First-principles data

With HSE06+D3, we obtain for LiI (space group P-3m1) a computed min. direct gap of 5.219 eV. Experimentally, LiI (Fm-3m) has a band gap of 6.0 eV.
Calculations on MgZnSSe (space group #160) (under biaxial strain of -0.8% in the (10-10) plane) with DFT (PBEsol) yield a computed min. direct gap of 1.869 eV.
Calculations on BaSr5SSe3Te2 (space group Cm) (-2.4% uniaxial strain along [100], other dimensions held) with DD-RSH-CAM yield a computed min. direct gap of 3.344 eV.
Calculations on PtHgF6 (space group R-3) with revM11 yield a computed min. direct gap of 9.834 eV.
With MS2, we obtain for InAlAsSb (space group #25) (under uniaxial strain of +2.4% in the [010] direction) a computed min. direct gap of 0.388 eV.
Calculations on Cd3Hg2S5 (space group R3m) with DSH yield a computed min. direct gap of 1.407 eV.
Calculations on gallium monoxide (space group #71) (under biaxial strain of +1.5% in the (001) plane) with HSE06 hybrid DFT yield a computed min. direct gap of 2.916 eV.
With DD-r2SCANH, we obtain for ZnAl2HfO6 (space group #146) a computed min. direct gap of 7.505 eV.
Calculations on MgHgZnSe3 (space group #156) (under biaxial strain of -1% in the (11-20) plane) with HSE06 hybrid DFT yield a computed min. direct gap of 1.192 eV, an energy relative to the unstrained structure of 1.439 meV per atom and an average in-plane stress (tensile positive) of -0.876 GPa.
With HSE06 hybrid DFT, we obtain for Rb3TlCl4 (space group #139) ((100) biaxial strain, ε∥ = +3%, ε⊥ = 0) a computed min. direct gap of 4.860 eV.
Calculations on Pb4S2SeTe (space group #8) with DFT (PBEsol) yield a computed min. direct gap of 0.344 eV.
Calculations on K2TlVSe4 (space group #121) (under uniaxial strain of +2% in the [001] direction) with DD-PBE0 yield a computed min. direct gap of 2.441 eV.